First-principles data

We ran HSEsol on a (110) slab of PtNiAl2 (~8 Å thick, outermost Al replaced by Ti) (remark: doubtful) and found that its DOS within ~0.2 eV of EF is 0.378 states/eV per atom.
When a neutral Se monovacancy (site 5 of 8) in trigonal ZrSn4S2Se8 (No. 156) (relative to the pure elements, supercell of 45 atoms) is calculated with optB86b-vdW (remark: doubtful: it includes the strain energy of another functional's geometry), the E_form is 1.2 eV.
When monoclinic ScInGaAlAs4 (No. 6) is calculated with LAK (remark: doubtful: it includes the strain energy of another functional's geometry), the E_form is -0.6 eV/atom.
When triclinic Li4SnSiS6 (No. 1) is calculated with HSE06, the volumetric mass density is 2.442 g/cc, the average nearest-neighbour interatomic distance is 2.260 Å, the length of lattice vector a is 6.487 Å, the unit cell dimension b is 6.681 Å, the c-axis lattice parameter is 6.837 Å and the average nearest-neighbor distance around Si (CN = 4) is 2.138 Å.
We ran r2SCAN+rVV10 on Ti-site Ca in LN-type ZnTiO3 (1 of 8 replaced) and found that its substitution energy is 6.0 eV.
We ran HSE06 on Na2LaSbTe4 (P2/m) and found that its calculated largest gap near EF is 1.343 eV and its calculated gap between the highest occupied and lowest unoccupied levels is 1.343 eV.
We ran PBEsol on Zn-site Cu in monoclinic Ag4Zn (No. 12) (1 of 7 replaced) and found that its substitution energy is 0.4 eV.
We ran r2SCAN on Ga-site Cd (next to 3 As and 1 Sb) in triclinic GaAl2As2Sb (No. 1) (1 of 4 replaced) and found that its length of lattice vector a is 4.129 Å, its unit cell dimension b is 7.143 Å, its c-axis lattice parameter is 11.05 Å, its average nearest-neighbor distance at the 4-coordinate dopant site is 2.639 Å and its relative variation of the volume per atom is 1.315 %.